formula  symmetry  theory  AFQMC cohesive energy [eV per atom]  correlation share of E_coh [%]  observed
Ca3Al2O6  I4/mmm  AFQMC on cohesion (with the RPA's size correction)  5.891  31  -
MoZnSr₂O₆  I4/m, #87  AFQMC on cohesion (with the RPA's size correction)  5.326  46  -
Ag₂KCl₃  P-3m1, #164  AFQMC on cohesion (with the RPA's size correction)  2.95  34  -
InAgBa₂O₄  P4/mmm, #123  AFQMC on cohesion (with the RPA's size correction)  4.56  43.7  -
BeHg₃S₄  I-42m, #121  AFQMC on cohesion (with the RPA's size correction)  2.624  48  -
cesium peroxide  Immm, #71  AFQMC on cohesion (with the RPA's size correction)  2.94  64.6  -
Ga₂MgTe₄  I-4, #82  AFQMC on cohesion (with the RPA's size correction)  3.01  44.9  -
chalcopyrite AgGaSe2  I-42d  AFQMC on cohesion (with the RPA's size correction)  3.313  44  cohesive energy = 3.651 eV per atom (mass spectrometry)